Relaxed structures from a DFT study of the reaction SiH2(NHtBu)2 → SiH2(NHtBu)* + NHtBu* (dissociative adsorption) on bare TiN(100)

They can include metastable forms and reference structures, such as a clean host or a free molecule. Learned potentials proposed many of the starting structures, and made any amorphous part.

A slab (C8H22N54SiTi52), relaxed in r2SCAN+rVV10 with the first 52 atoms held:
137
Lattice="10.77 0 0 0 10.77 0 0 0 25" pbc="T T F"
N 0 0 6
Ti 2.071 0.414 6
N 4.142 0.828 6
Ti 6.213 1.243 6
N 8.285 1.657 6
Ti 10.356 2.071 6
N 1.657 2.485 6
Ti 3.728 2.9 6
N 5.799 3.314 6
Ti 7.87 3.728 6
N 9.941 4.142 6
Ti 1.243 4.557 6
N 3.314 4.971 6
Ti 5.385 5.385 6
N 7.456 5.799 6
Ti 9.527 6.213 6
N 0.828 6.628 6
Ti 2.9 7.042 6
N 4.971 7.456 6
Ti 7.042 7.87 6
N 9.113 8.285 6
Ti 0.414 8.699 6
N 2.485 9.113 6
Ti 4.557 9.527 6
N 6.628 9.941 6
Ti 8.699 10.356 6
Ti 0 0 8.112
N 2.071 0.414 8.112
Ti 4.142 0.828 8.112
N 6.213 1.243 8.112
Ti 8.285 1.657 8.112
N 10.356 2.071 8.112
Ti 1.657 2.485 8.112
N 3.728 2.9 8.112
Ti 5.799 3.314 8.112
N 7.87 3.728 8.112
Ti 9.941 4.142 8.112
N 1.243 4.557 8.112
Ti 3.314 4.971 8.112
N 5.385 5.385 8.112
Ti 7.456 5.799 8.112
N 9.527 6.213 8.112
Ti 0.828 6.628 8.112
N 2.9 7.042 8.112
Ti 4.971 7.456 8.112
N 7.042 7.87 8.112
Ti 9.113 8.285 8.112
N 0.414 8.699 8.112
Ti 2.485 9.113 8.112
N 4.557 9.527 8.112
Ti 6.628 9.941 8.112
N 8.699 10.356 8.112
N 0 0.001 10.241
Ti 2.068 0.431 10.228
N 4.138 0.832 10.241
Ti 6.208 1.238 10.213
N 8.287 1.659 10.237
Ti 10.372 2.096 10.25
N 1.654 2.489 10.244
Ti 3.699 2.914 10.249
N 5.797 3.312 10.236
Ti 7.887 3.732 10.231
N 9.945 4.143 10.248
Ti 5.369 5.382 10.228
N 7.457 5.8 10.23
Ti 9.552 6.196 10.24
N 0.831 6.625 10.247
Ti 2.887 7.016 10.247
N 4.968 7.456 10.234
Ti 7.046 7.874 10.213
N 9.117 8.282 10.237
Ti 0.419 8.685 10.231
N 2.486 9.112 10.238
Ti 4.559 9.525 10.214
N 6.628 9.941 10.233
Ti 8.698 10.359 10.213
Ti 1.244 4.556 10.263
N 3.312 4.969 10.252
Ti 4.161 0.82 12.233
Ti 8.277 1.632 12.227
Ti 5.823 3.298 12.223
Ti 7.43 5.814 12.22
Ti 4.979 7.483 12.225
Ti 9.097 8.287 12.228
Ti 2.495 9.136 12.23
Ti 6.629 9.941 12.229
Ti 10.76 10.741 12.234
Ti 1.671 2.389 12.304
Ti 9.811 4.131 12.317
Ti 3.436 5.005 12.318
Ti 0.815 6.721 12.292
N 2.078 0.402 12.407
N 6.214 1.233 12.388
N 10.34 2.053 12.373
N 3.748 2.893 12.377
N 7.847 3.719 12.407
N 1.241 4.563 12.391
N 5.406 5.392 12.387
N 9.515 6.222 12.352
N 2.912 7.058 12.374
N 7.043 7.877 12.39
N 0.408 8.709 12.417
N 4.563 9.53 12.39
N 8.692 10.353 12.387
Si 1.234 4.551 14.136
H 1.579 2.924 14.173
H 0.896 6.087 14.281
N 10.342 4.069 14.644
H 10.356 3.053 14.711
N 2.928 4.792 14.691
H 8.232 5.975 14.705
H 5.109 6.578 14.749
H 3.354 3.87 14.764
H 7.758 3.543 14.96
H 2.772 7.49 15.011
H 5.496 4.96 15.321
H 9.746 6.667 15.287
C 8.949 5.963 15.529
C 4.96 5.878 15.574
C 9.489 4.557 15.769
C 3.474 5.61 15.817
C 8.317 3.584 15.898
C 2.757 6.947 15.958
H 8.672 2.576 16.135
H 1.718 6.831 16.266
H 8.43 6.309 16.426
H 5.413 6.31 16.47
H 7.644 3.901 16.698
H 3.271 7.545 16.715
H 3.934 3.876 17.041
H 0.321 5.299 17.026
C 10.298 4.551 17.069
C 3.348 4.797 17.111
H 10.753 3.571 17.235
H 2.311 4.524 17.303
H 9.662 4.785 17.926
H 3.718 5.368 17.965

A slab (C8H22N54SiTi52), relaxed in r2SCAN+rVV10 with the first 52 atoms held:
137
Lattice="10.77 0 0 0 10.77 0 0 0 25" pbc="T T F"
N 0 0 6
Ti 2.071 0.414 6
N 4.142 0.828 6
Ti 6.213 1.243 6
N 8.285 1.657 6
Ti 10.356 2.071 6
N 1.657 2.485 6
Ti 3.728 2.9 6
N 5.799 3.314 6
Ti 7.87 3.728 6
N 9.941 4.142 6
Ti 1.243 4.557 6
N 3.314 4.971 6
Ti 5.385 5.385 6
N 7.456 5.799 6
Ti 9.527 6.213 6
N 0.828 6.628 6
Ti 2.9 7.042 6
N 4.971 7.456 6
Ti 7.042 7.87 6
N 9.113 8.285 6
Ti 0.414 8.699 6
N 2.485 9.113 6
Ti 4.557 9.527 6
N 6.628 9.941 6
Ti 8.699 10.356 6
Ti 0 0 8.112
N 2.071 0.414 8.112
Ti 4.142 0.828 8.112
N 6.213 1.243 8.112
Ti 8.285 1.657 8.112
N 10.356 2.071 8.112
Ti 1.657 2.485 8.112
N 3.728 2.9 8.112
Ti 5.799 3.314 8.112
N 7.87 3.728 8.112
Ti 9.941 4.142 8.112
N 1.243 4.557 8.112
Ti 3.314 4.971 8.112
N 5.385 5.385 8.112
Ti 7.456 5.799 8.112
N 9.527 6.213 8.112
Ti 0.828 6.628 8.112
N 2.9 7.042 8.112
Ti 4.971 7.456 8.112
N 7.042 7.87 8.112
Ti 9.113 8.285 8.112
N 0.414 8.699 8.112
Ti 2.485 9.113 8.112
N 4.557 9.527 8.112
Ti 6.628 9.941 8.112
N 8.699 10.356 8.112
N 0 0.001 10.234
Ti 2.068 0.418 10.214
N 4.141 0.83 10.235
Ti 6.212 1.259 10.233
N 8.285 1.658 10.232
Ti 10.354 2.07 10.214
N 1.661 2.489 10.241
Ti 3.744 2.926 10.245
N 5.797 3.316 10.246
Ti 7.843 3.741 10.241
N 9.94 4.143 10.237
Ti 1.256 4.56 10.227
N 3.316 4.973 10.242
N 7.452 5.796 10.247
Ti 9.512 6.211 10.23
N 0.83 6.629 10.238
Ti 2.925 7.029 10.245
Ti 7.027 7.844 10.249
N 9.109 8.281 10.242
Ti 0.416 8.701 10.216
N 2.485 9.11 10.232
Ti 4.559 9.511 10.228
N 6.629 9.939 10.238
Ti 8.703 10.351 10.214
Ti 5.385 5.385 10.261
N 4.972 7.454 10.252
Ti 0 0 12.229
Ti 4.126 0.801 12.223
Ti 8.311 1.655 12.224
Ti 1.65 2.469 12.232
Ti 9.967 4.134 12.227
Ti 0.803 6.638 12.23
Ti 9.118 8.301 12.235
Ti 2.462 9.12 12.225
Ti 6.645 9.967 12.226
Ti 5.825 3.185 12.314
N 7.884 3.718 12.346
Ti 3.219 4.963 12.294
Ti 7.551 5.807 12.3
Ti 4.94 7.578 12.315
N 2.064 0.415 12.388
N 6.225 1.219 12.412
N 10.358 2.067 12.389
N 3.719 2.882 12.372
N 1.232 4.552 12.41
N 5.389 5.386 12.385
N 9.538 6.219 12.414
N 2.882 7.057 12.368
N 7.047 7.886 12.386
N 0.411 8.706 12.39
N 4.55 9.548 12.39
N 8.709 10.355 12.387
Si 5.375 5.37 14.129
H 3.786 5.095 14.179
H 6.97 5.63 14.245
N 5.593 3.654 14.639
H 8.081 2.248 14.682
H 4.652 3.275 14.724
N 5.1 7.042 14.717
H 3.074 9.015 14.684
H 6.012 7.481 14.834
H 5.966 1.072 15.072
H 8.271 3.955 15.106
H 2.39 6.661 15.083
H 4.647 9.614 15.214
C 7.882 2.998 15.452
C 3.796 8.995 15.505
C 6.39 3.072 15.761
C 4.222 7.56 15.814
C 5.862 1.656 15.99
C 2.97 6.714 16.006
H 4.806 1.672 16.277
H 3.209 5.695 16.317
H 8.424 2.694 16.35
H 3.315 9.442 16.378
H 6.421 1.16 16.787
H 2.354 7.173 16.783
H 6.628 4.907 16.881
C 6.189 3.916 17.022
H 5.928 8.192 17.006
C 5.032 7.573 17.115
H 5.125 4.034 17.241
H 5.341 6.565 17.389
H 6.67 3.453 17.887
H 4.438 7.984 17.934

A slab (C8H22N54SiTi52), relaxed in r2SCAN+rVV10 with the first 52 atoms held:
137
Lattice="10.77 0 0 0 10.77 0 0 0 25" pbc="T T F"
N 0 0 6
Ti 2.071 0.414 6
N 4.142 0.828 6
Ti 6.213 1.243 6
N 8.285 1.657 6
Ti 10.356 2.071 6
N 1.657 2.485 6
Ti 3.728 2.9 6
N 5.799 3.314 6
Ti 7.87 3.728 6
N 9.941 4.142 6
Ti 1.243 4.557 6
N 3.314 4.971 6
Ti 5.385 5.385 6
N 7.456 5.799 6
Ti 9.527 6.213 6
N 0.828 6.628 6
Ti 2.9 7.042 6
N 4.971 7.456 6
Ti 7.042 7.87 6
N 9.113 8.285 6
Ti 0.414 8.699 6
N 2.485 9.113 6
Ti 4.557 9.527 6
N 6.628 9.941 6
Ti 8.699 10.356 6
Ti 0 0 8.112
N 2.071 0.414 8.112
Ti 4.142 0.828 8.112
N 6.213 1.243 8.112
Ti 8.285 1.657 8.112
N 10.356 2.071 8.112
Ti 1.657 2.485 8.112
N 3.728 2.9 8.112
Ti 5.799 3.314 8.112
N 7.87 3.728 8.112
Ti 9.941 4.142 8.112
N 1.243 4.557 8.112
Ti 3.314 4.971 8.112
N 5.385 5.385 8.112
Ti 7.456 5.799 8.112
N 9.527 6.213 8.112
Ti 0.828 6.628 8.112
N 2.9 7.042 8.112
Ti 4.971 7.456 8.112
N 7.042 7.87 8.112
Ti 9.113 8.285 8.112
N 0.414 8.699 8.112
Ti 2.485 9.113 8.112
N 4.557 9.527 8.112
Ti 6.628 9.941 8.112
N 8.699 10.356 8.112
N 0 0.002 10.241
Ti 2.068 0.43 10.228
N 4.139 0.832 10.24
Ti 6.209 1.239 10.212
N 8.288 1.658 10.236
Ti 10.372 2.097 10.249
N 1.655 2.488 10.242
Ti 3.7 2.915 10.244
N 5.798 3.312 10.234
Ti 7.889 3.732 10.229
N 3.311 4.968 10.248
Ti 5.367 5.383 10.234
N 7.457 5.801 10.235
Ti 9.551 6.197 10.244
N 0.831 6.624 10.248
Ti 2.888 7.014 10.24
N 4.968 7.455 10.231
Ti 7.045 7.874 10.215
N 9.115 8.281 10.238
Ti 0.416 8.685 10.232
N 2.485 9.111 10.235
Ti 4.558 9.524 10.214
N 6.628 9.942 10.233
Ti 8.698 10.357 10.214
N 9.944 4.144 10.252
Ti 1.242 4.554 10.268
Ti 4.161 0.82 12.231
Ti 8.279 1.632 12.226
Ti 5.825 3.296 12.221
Ti 7.428 5.818 12.223
Ti 4.972 7.482 12.224
Ti 9.097 8.289 12.231
Ti 2.494 9.137 12.225
Ti 6.628 9.94 12.228
Ti 10.761 10.742 12.233
Ti 1.674 2.389 12.304
Ti 9.817 4.133 12.322
Ti 3.44 4.996 12.317
Ti 0.815 6.721 12.292
N 2.905 7.054 12.345
N 2.079 0.401 12.406
N 6.215 1.234 12.389
N 10.342 2.053 12.374
N 3.75 2.89 12.368
N 7.85 3.718 12.391
N 1.241 4.566 12.401
N 5.407 5.396 12.41
N 9.512 6.223 12.37
N 7.042 7.879 12.389
N 0.408 8.71 12.416
N 4.561 9.528 12.388
N 8.692 10.353 12.388
Si 1.258 4.551 14.147
H 1.619 2.919 14.168
H 0.935 6.09 14.322
H 4.379 7.301 14.645
H 10.414 3.017 14.699
H 3.37 3.848 14.747
N 10.39 4.035 14.682
N 2.974 4.78 14.652
H 7.669 4.045 14.78
H 8.914 6.299 14.88
H 5.559 5.198 15.023
H 2.662 7.471 15.045
C 3.621 7.1 15.407
H 8.332 2.653 15.639
C 8.187 3.738 15.688
C 3.568 5.614 15.745
C 9.53 4.453 15.827
C 9.311 5.961 15.84
C 4.994 5.109 15.954
H 10.24 6.504 16.023
H 4.997 4.06 16.266
H 3.907 7.664 16.298
H 7.556 3.954 16.552
H 8.601 6.219 16.628
H 5.5 5.694 16.725
H 1.779 5.891 16.928
C 2.767 5.438 17.034
H 10.315 2.911 17.138
C 10.165 3.994 17.143
H 2.646 4.379 17.274
H 0.36 4.469 17.305
H 3.269 5.926 17.873
H 9.517 4.241 17.988

A slab (C8H22N54SiTi52), relaxed in r2SCAN+rVV10 with the first 52 atoms held:
137
Lattice="10.77 0 0 0 10.77 0 0 0 25" pbc="T T F"
N 0 0 6
Ti 2.071 0.414 6
N 4.142 0.828 6
Ti 6.214 1.243 6
N 8.285 1.657 6
Ti 10.356 2.071 6
N 1.657 2.485 6
Ti 3.728 2.9 6
N 5.799 3.314 6
Ti 7.87 3.728 6
N 9.942 4.142 6
Ti 1.243 4.557 6
N 3.314 4.971 6
Ti 5.385 5.385 6
N 7.456 5.799 6
Ti 9.527 6.214 6
N 0.828 6.628 6
Ti 2.9 7.042 6
N 4.971 7.456 6
Ti 7.042 7.87 6
N 9.113 8.285 6
Ti 0.414 8.699 6
N 2.485 9.113 6
Ti 4.557 9.527 6
N 6.628 9.942 6
Ti 8.699 10.356 6
Ti 0 0 8.112
N 2.071 0.414 8.112
Ti 4.142 0.828 8.112
N 6.214 1.243 8.112
Ti 8.285 1.657 8.112
N 10.356 2.071 8.112
Ti 1.657 2.485 8.112
N 3.728 2.9 8.112
Ti 5.799 3.314 8.112
N 7.87 3.728 8.112
Ti 9.942 4.142 8.112
N 1.243 4.557 8.112
Ti 3.314 4.971 8.112
N 5.385 5.385 8.112
Ti 7.456 5.799 8.112
N 9.527 6.214 8.112
Ti 0.828 6.628 8.112
N 2.9 7.042 8.112
Ti 4.971 7.456 8.112
N 7.042 7.87 8.112
Ti 9.113 8.285 8.112
N 0.414 8.699 8.112
Ti 2.485 9.113 8.112
N 4.557 9.527 8.112
Ti 6.628 9.942 8.112
N 8.699 10.356 8.112
N 0 0 10.235
Ti 2.07 0.42 10.212
N 4.141 0.827 10.239
Ti 6.21 1.259 10.236
N 8.282 1.659 10.235
Ti 10.351 2.069 10.22
N 1.66 2.488 10.238
Ti 3.744 2.926 10.242
Ti 7.844 3.726 10.233
N 9.942 4.143 10.239
Ti 1.268 4.561 10.23
N 3.314 4.971 10.216
N 7.451 5.797 10.241
Ti 9.523 6.213 10.221
N 0.834 6.629 10.241
Ti 2.929 7.026 10.247
Ti 7.02 7.861 10.229
N 9.111 8.285 10.233
Ti 0.42 8.701 10.214
N 2.49 9.11 10.24
Ti 4.564 9.501 10.231
N 6.627 9.943 10.229
Ti 8.696 10.359 10.222
N 5.796 3.321 10.255
Ti 5.368 5.384 10.299
N 4.974 7.447 10.253
Ti 4.127 0.808 12.226
Ti 8.303 1.655 12.233
Ti 1.655 2.47 12.23
Ti 9.967 4.139 12.226
Ti 7.527 5.818 12.228
Ti 0.806 6.639 12.231
Ti 9.12 8.301 12.219
Ti 2.471 9.113 12.228
Ti 6.632 9.96 12.23
Ti 0.001 10.769 12.23
Ti 5.795 3.226 12.326
Ti 3.249 4.966 12.276
Ti 4.995 7.538 12.349
N 2.064 0.412 12.385
N 6.213 1.229 12.387
N 10.359 2.069 12.39
N 3.721 2.877 12.369
N 7.898 3.731 12.36
N 1.228 4.552 12.385
N 9.529 6.219 12.399
N 2.884 7.056 12.374
N 7.064 7.876 12.356
N 0.414 8.705 12.386
N 4.548 9.538 12.391
N 8.706 10.359 12.389
N 5.388 5.379 12.58
H 3.425 4.936 14.153
H 6.986 4.071 14.273
Si 4.911 5.272 14.455
H 6.815 9.347 14.523
H 6.99 1.284 14.624
N 6.038 3.855 14.583
N 4.99 7.129 14.562
H 7.672 7.083 14.798
H 4.017 7.376 14.758
H 4.557 1.676 14.989
H 5.14 9.763 14.999
H 8.194 2.446 15.245
C 6.055 9.258 15.311
C 7.255 1.925 15.467
C 5.805 7.785 15.64
C 6.138 2.933 15.756
C 7.148 7.073 15.76
C 4.807 2.203 15.915
H 4.496 5.142 15.912
H 4.001 2.905 16.133
H 7.023 6.043 16.09
H 6.457 9.771 16.187
H 7.429 1.293 16.34
H 7.783 7.582 16.489
H 4.865 1.473 16.725
H 4.115 8.285 16.904
H 7.493 4.115 16.975
C 5.052 7.725 16.974
C 6.506 3.654 17.059
H 4.816 6.698 17.246
H 5.777 4.42 17.317
H 5.651 8.173 17.769
H 6.55 2.931 17.876

A slab (C8H22N54SiTi52), relaxed in r2SCAN+rVV10 with the first 52 atoms held:
137
Lattice="10.77 0 0 0 10.77 0 0 0 25" pbc="T T F"
N 0 0 6
Ti 2.071 0.414 6
N 4.142 0.828 6
Ti 6.213 1.243 6
N 8.285 1.657 6
Ti 10.356 2.071 6
N 1.657 2.485 6
Ti 3.728 2.9 6
N 5.799 3.314 6
Ti 7.87 3.728 6
N 9.941 4.142 6
Ti 1.243 4.557 6
N 3.314 4.971 6
Ti 5.385 5.385 6
N 7.456 5.799 6
Ti 9.527 6.213 6
N 0.828 6.628 6
Ti 2.9 7.042 6
N 4.971 7.456 6
Ti 7.042 7.87 6
N 9.113 8.285 6
Ti 0.414 8.699 6
N 2.485 9.113 6
Ti 4.557 9.527 6
N 6.628 9.941 6
Ti 8.699 10.356 6
Ti 0 0 8.112
N 2.071 0.414 8.112
Ti 4.142 0.828 8.112
N 6.213 1.243 8.112
Ti 8.285 1.657 8.112
N 10.356 2.071 8.112
Ti 1.657 2.485 8.112
N 3.728 2.9 8.112
Ti 5.799 3.314 8.112
N 7.87 3.728 8.112
Ti 9.941 4.142 8.112
N 1.243 4.557 8.112
Ti 3.314 4.971 8.112
N 5.385 5.385 8.112
Ti 7.456 5.799 8.112
N 9.527 6.213 8.112
Ti 0.828 6.628 8.112
N 2.9 7.042 8.112
Ti 4.971 7.456 8.112
N 7.042 7.87 8.112
Ti 9.113 8.285 8.112
N 0.414 8.699 8.112
Ti 2.485 9.113 8.112
N 4.557 9.527 8.112
Ti 6.628 9.941 8.112
N 8.699 10.356 8.112
N 10.767 0.003 10.232
Ti 2.064 0.42 10.214
N 4.147 0.832 10.239
Ti 6.246 1.259 10.237
Ti 10.317 2.065 10.218
N 1.651 2.484 10.239
Ti 3.749 2.911 10.24
N 5.8 3.313 10.234
Ti 7.855 3.715 10.249
N 9.94 4.139 10.239
Ti 1.25 4.554 10.227
N 3.317 4.973 10.239
N 7.456 5.791 10.245
Ti 9.507 6.202 10.233
N 0.825 6.627 10.233
Ti 2.909 7.04 10.224
N 4.974 7.459 10.238
Ti 7.042 7.857 10.239
N 9.111 8.292 10.232
Ti 0.411 8.703 10.215
N 2.482 9.116 10.234
Ti 4.558 9.53 10.225
N 6.626 9.942 10.232
Ti 8.689 10.384 10.207
N 8.283 1.66 10.266
Ti 5.395 5.382 10.268
Ti 0.001 0.003 12.226
Ti 4.113 0.807 12.227
Ti 1.663 2.469 12.227
Ti 9.957 4.126 12.233
Ti 3.193 4.96 12.234
Ti 0.808 6.643 12.226
Ti 4.937 7.568 12.226
Ti 9.129 8.303 12.213
Ti 2.46 9.12 12.228
Ti 6.638 9.967 12.239
Ti 5.819 3.195 12.259
Ti 7.594 5.844 12.298
N 8.71 10.334 12.314
N 2.063 0.416 12.389
N 6.214 1.227 12.377
N 10.368 2.071 12.364
N 3.718 2.9 12.399
N 7.875 3.732 12.354
N 1.233 4.553 12.403
N 9.551 6.226 12.4
N 2.895 7.047 12.393
N 7.038 7.886 12.38
N 0.411 8.707 12.391
N 4.543 9.535 12.396
Ti 8.311 1.623 12.576
N 5.354 5.402 12.581
Si 5.616 5.094 14.243
N 8.455 1.487 14.534
H 5.923 3.622 14.46
H 6.899 6.984 14.5
H 7.341 9.71 14.502
N 7.079 5.987 14.624
H 6.113 0.227 14.766
H 9.301 1.978 14.816
H 9.627 4.909 14.763
H 4.439 5.405 15.11
H 9.347 7.295 15.082
H 8.361 3.748 15.229
C 6.943 10.447 15.215
H 9.652 9.978 15.345
C 8.912 4.634 15.546
C 8.049 0.639 15.647
C 7.968 5.799 15.809
C 8.765 7.085 15.985
H 6.557 9.883 16.068
C 9.262 10.611 16.147
H 8.105 7.931 16.183
H 9.48 4.395 16.449
H 10.057 0.525 16.457
H 6.642 2.074 16.46
C 7.506 1.498 16.801
H 9.462 6.996 16.821
H 6.567 4.594 16.955
H 9.012 9.977 17.003
H 8.268 2.199 17.147
C 7.127 5.527 17.058
H 6.417 6.34 17.228
H 7.201 0.88 17.651
H 7.764 5.436 17.94

A slab (C8H22N54SiTi52), relaxed in r2SCAN+rVV10 with the first 52 atoms held:
137
Lattice="10.77 0 0 0 10.77 0 0 0 25" pbc="T T F"
N 0 0 6
Ti 2.071 0.414 6
N 4.142 0.828 6
Ti 6.213 1.243 6
N 8.285 1.657 6
Ti 10.356 2.071 6
N 1.657 2.485 6
Ti 3.728 2.9 6
N 5.799 3.314 6
Ti 7.87 3.728 6
N 9.941 4.142 6
Ti 1.243 4.557 6
N 3.314 4.971 6
Ti 5.385 5.385 6
N 7.456 5.799 6
Ti 9.527 6.213 6
N 0.828 6.628 6
Ti 2.9 7.042 6
N 4.971 7.456 6
Ti 7.042 7.87 6
N 9.113 8.285 6
Ti 0.414 8.699 6
N 2.485 9.113 6
Ti 4.557 9.527 6
N 6.628 9.941 6
Ti 8.699 10.356 6
Ti 0 0 8.112
N 2.071 0.414 8.112
Ti 4.142 0.828 8.112
N 6.213 1.243 8.112
Ti 8.285 1.657 8.112
N 10.356 2.071 8.112
Ti 1.657 2.485 8.112
N 3.728 2.9 8.112
Ti 5.799 3.314 8.112
N 7.87 3.728 8.112
Ti 9.941 4.142 8.112
N 1.243 4.557 8.112
Ti 3.314 4.971 8.112
N 5.385 5.385 8.112
Ti 7.456 5.799 8.112
N 9.527 6.213 8.112
Ti 0.828 6.628 8.112
N 2.9 7.042 8.112
Ti 4.971 7.456 8.112
N 7.042 7.87 8.112
Ti 9.113 8.285 8.112
N 0.414 8.699 8.112
Ti 2.485 9.113 8.112
N 4.557 9.527 8.112
Ti 6.628 9.941 8.112
N 8.699 10.356 8.112
N 10.768 0.003 10.233
Ti 2.06 0.42 10.215
N 4.143 0.83 10.239
Ti 6.238 1.262 10.222
Ti 10.324 2.065 10.217
N 1.651 2.485 10.239
Ti 3.744 2.911 10.24
N 5.8 3.313 10.23
N 9.942 4.138 10.239
Ti 1.248 4.554 10.231
N 3.319 4.972 10.242
N 7.459 5.792 10.241
Ti 9.51 6.2 10.232
N 0.826 6.628 10.233
Ti 2.912 7.038 10.226
N 4.976 7.457 10.241
Ti 7.044 7.857 10.24
N 9.113 8.293 10.232
Ti 0.413 8.703 10.213
N 2.484 9.115 10.234
Ti 4.557 9.526 10.225
N 6.628 9.943 10.235
Ti 8.696 10.392 10.215
N 8.281 1.662 10.265
Ti 7.859 3.711 10.256
Ti 5.4 5.382 10.265
Ti 0.006 0.004 12.23
Ti 4.112 0.804 12.226
Ti 1.665 2.471 12.229
Ti 5.806 3.197 12.248
Ti 9.961 4.124 12.244
Ti 3.199 4.962 12.238
Ti 0.811 6.644 12.224
Ti 4.945 7.565 12.233
Ti 9.125 8.306 12.213
Ti 2.465 9.116 12.228
Ti 6.632 9.969 12.231
N 6.193 1.227 12.341
Ti 7.602 5.839 12.294
N 8.708 10.349 12.342
N 2.064 0.414 12.39
N 10.369 2.066 12.359
N 3.719 2.9 12.402
N 7.873 3.727 12.365
N 1.238 4.554 12.404
N 9.555 6.231 12.386
N 2.898 7.046 12.396
N 7.044 7.887 12.389
N 0.413 8.706 12.386
N 4.548 9.535 12.399
Ti 8.323 1.631 12.56
N 5.361 5.406 12.613
Si 5.677 5.091 14.263
N 8.148 1.565 14.522
H 5.92 3.6 14.453
H 9.857 5.07 14.616
N 7.189 5.915 14.618
H 7.025 6.92 14.554
H 9.843 10.175 14.618
H 7.322 2.119 14.746
H 7.441 9.627 14.703
H 8.777 3.696 15.012
H 4.551 5.432 15.182
H 9.334 7.372 15.192
C 9.197 4.636 15.376
C 9.739 0.007 15.527
H 10.492 0.799 15.514
H 6.273 10.739 15.462
C 8.342 0.621 15.612
C 7.266 10.289 15.56
C 8.133 5.661 15.76
C 8.821 6.984 16.079
H 9.816 4.411 16.248
H 8.103 7.73 16.421
H 9.937 10.12 16.377
H 7.268 9.671 16.462
H 6.85 4.227 16.771
H 9.567 6.844 16.863
C 8.211 1.351 16.956
H 8.951 2.149 17.026
C 7.347 5.177 16.979
H 7.215 1.795 17.052
H 6.589 5.911 17.266
H 8.355 0.667 17.796
H 8.013 5.019 17.83

A slab (C8H22N54SiTi52), relaxed in r2SCAN+rVV10 with the first 52 atoms held:
137
Lattice="10.77 0 0 0 10.77 0 0 0 25" pbc="T T F"
N 0 0 6
Ti 2.071 0.414 6
N 4.142 0.828 6
Ti 6.213 1.243 6
N 8.285 1.657 6
Ti 10.356 2.071 6
N 1.657 2.485 6
Ti 3.728 2.9 6
N 5.799 3.314 6
Ti 7.87 3.728 6
N 9.941 4.142 6
Ti 1.243 4.557 6
N 3.314 4.971 6
Ti 5.385 5.385 6
N 7.456 5.799 6
Ti 9.527 6.213 6
N 0.828 6.628 6
Ti 2.9 7.042 6
N 4.971 7.456 6
Ti 7.042 7.87 6
N 9.113 8.285 6
Ti 0.414 8.699 6
N 2.485 9.113 6
Ti 4.557 9.527 6
N 6.628 9.941 6
Ti 8.699 10.356 6
Ti 0 0 8.112
N 2.071 0.414 8.112
Ti 4.142 0.828 8.112
N 6.213 1.243 8.112
Ti 8.285 1.657 8.112
N 10.356 2.071 8.112
Ti 1.657 2.485 8.112
N 3.728 2.9 8.112
Ti 5.799 3.314 8.112
N 7.87 3.728 8.112
Ti 9.941 4.142 8.112
N 1.243 4.557 8.112
Ti 3.314 4.971 8.112
N 5.385 5.385 8.112
Ti 7.456 5.799 8.112
N 9.527 6.213 8.112
Ti 0.828 6.628 8.112
N 2.9 7.042 8.112
Ti 4.971 7.456 8.112
N 7.042 7.87 8.112
Ti 9.113 8.285 8.112
N 0.414 8.699 8.112
Ti 2.485 9.113 8.112
N 4.557 9.527 8.112
Ti 6.628 9.941 8.112
N 8.699 10.356 8.112
N 10.769 0.002 10.234
Ti 2.059 0.444 10.221
N 4.14 0.828 10.236
Ti 6.21 1.254 10.224
N 8.289 1.66 10.24
Ti 10.377 2.088 10.238
Ti 3.703 2.893 10.212
N 5.794 3.314 10.241
N 9.945 4.139 10.224
Ti 1.234 4.522 10.228
N 3.315 4.971 10.234
Ti 5.414 5.384 10.235
N 7.461 5.798 10.245
N 0.827 6.622 10.243
Ti 2.899 7.041 10.212
N 4.968 7.456 10.23
Ti 7.043 7.852 10.235
N 9.115 8.283 10.241
Ti 0.418 8.703 10.216
N 2.482 9.12 10.233
Ti 4.55 9.529 10.216
N 6.625 9.939 10.235
Ti 8.701 10.366 10.227
N 1.658 2.486 10.263
Ti 7.884 3.734 10.277
Ti 9.512 6.19 10.255
Ti 0.015 0 12.241
Ti 4.146 0.811 12.231
Ti 8.281 1.535 12.226
Ti 5.708 3.293 12.223
Ti 3.293 4.982 12.216
Ti 0.837 6.661 12.229
Ti 4.94 7.467 12.224
Ti 9.131 8.308 12.231
Ti 2.488 9.105 12.22
Ti 6.612 9.92 12.228
N 10.345 2.055 12.347
Ti 10.074 4.151 12.252
Ti 7.402 5.924 12.311
N 2.079 0.399 12.352
N 6.211 1.239 12.398
N 3.743 2.901 12.357
N 1.266 4.57 12.372
N 5.37 5.384 12.373
N 9.531 6.221 12.395
N 2.895 7.046 12.39
N 7.032 7.889 12.4
N 0.421 8.699 12.387
N 4.548 9.526 12.389
N 8.7 10.346 12.4
Ti 1.687 2.441 12.577
N 7.86 3.693 12.594
Si 8.261 3.972 14.233
H 9.774 4.116 14.363
N 1.707 2.451 14.533
H 0.742 10.594 14.523
H 5.039 4.674 14.732
N 7.604 5.535 14.699
H 5.317 7.129 14.747
H 8.363 6.202 14.832
H 10.264 1.043 14.948
H 2.174 3.283 14.886
H 3.104 0.191 15.073
H 7.887 2.873 15.166
C 0.391 0.524 15.294
H 6.719 7.891 15.513
C 1.495 1.528 15.638
C 5.963 7.111 15.63
C 5.514 4.662 15.716
C 6.601 5.733 15.791
H 5.908 3.663 15.912
C 2.792 0.763 15.953
H 3.592 1.465 16.203
H 0.131 10.685 16.163
H 4.749 4.868 16.467
H 5.344 7.349 16.497
H 0.13 2.856 16.67
H 2.667 0.067 16.789
C 1.058 2.319 16.878
H 1.824 3.052 17.147
C 7.32 5.651 17.14
H 8.087 6.427 17.216
H 7.804 4.679 17.259
H 0.9 1.663 17.739
H 6.617 5.787 17.964
